Computed values

PBEsol run on Cd2SO in P4/mmm, +1% biaxial strain in the (110) plane, other dimensions held finished: electronic density of states near the Fermi level (within about 0.2 eV) = 0.015 states/eV per atom, strain energy per atom = 2.343 meV/atom, mean biaxial stress (tension positive) = 2.231 GPa
PW91 run on CoTa in #221 (remark: not the ground state) finished: electronic density of states near the Fermi level (within about 0.2 eV) = 1.029 states/eV per atom, mean Fermi velocity ⟨v_F⟩ = 2.725 10⁵ m/s, spin polarization P close to the Fermi level = 3.26 %, maximum local spin moment = 1.317 μ_B
GFN1-xTB (tight binding) run on NbSi3C2Ge2 in #38, under 2.5 GPa (remark: doubtful: it relaxed to a cell whose proportions differ from the given one's by over 8%) finished: electronic density of states near the Fermi level (within about 0.2 eV) = 0.999 states/eV per atom
GFN1-xTB (tight binding) run on MoNbS3Se in #156, under 2 GPa finished: electronic density of states near the Fermi level (within about 0.2 eV) = 0.737 states/eV per atom
LDA run on hcp platinum finished: electronic density of states near the Fermi level (within about 0.2 eV) = 1.708 states/eV per atom
PBE run on beta′-AgZn in Pm-3m, +0.75% uniaxial strain along [110] finished: electronic density of states near the Fermi level (within about 0.2 eV) = 0.253 states/eV per atom, mean Fermi velocity ⟨v_F⟩ = 14.00 10⁵ m/s
rev-vdW-DF2 run on Ca2Zr2Se3Te3 in Amm2 finished: electronic density of states near the Fermi level (within about 0.2 eV) = 0.207 states/eV per atom
PBE run on Mn2Cd2SeTe3 in #156, [1-100] axis strained by +1.5%, remaining dimensions unchanged finished: electronic density of states near the Fermi level (within about 0.2 eV) = 0.283 states/eV per atom, spin polarization P close to the Fermi level = 2.06 %, maximum local spin moment = 4.262 μ_B, strain energy per atom = 1.042 meV/atom, applied uniaxial stress (σ > 0 for tension) = 0.912 GPa